Simulation summary

| Crystal | Space group | Case | Theory | DOS within ~0.4 eV of E$_{F}$ [states/eV per atom] |
|---|---|---|---|---|
| YRhAuAg | Pmmm | neutral Rh vacancy, 32-atom cell | r²SCAN | 0.311 |
| W$_{3}$Ta$_{13}$ | Amm2, no. 38 | neutral tungsten vacancy defect (next to 7 Ta and 1 W), 32-site supercell | r2SCAN+D3(BJ) | 1.063 |
| Sc2Cu10Ga13Si | Cm | - | vdW-DF3-opt1 | 0.276 |
| AlZn$_{8}$Pt$_{6}$ | R$\bar{3}$, no. 148 | - | r²SCAN | 0.358 |
| GaAu$_{2}$PdSc$_{4}$ | R$\bar{3}$m, no. 166 | neutral palladium-on-scandium antisite defect (14-fold site), 32-site supercell | r2SCAN+SOC | 0.579 |
| GaY$_{8}$Te$_{4}$S$_{3}$ | R$\bar{3}$m, no. 166 | neutral yttrium vacancy defect (3-fold site), 32-site supercell | vdW-DF | 0.383 |
| NbZrGe$_{2}$Sb$_{2}$ | P4mm, no. 99 | neutral zirconium vacancy defect, 24-site supercell | HSE | 0.297 |
| Mg2Hf2Pt3 | R3m | - | r2SCAN+SOC | 0.295 |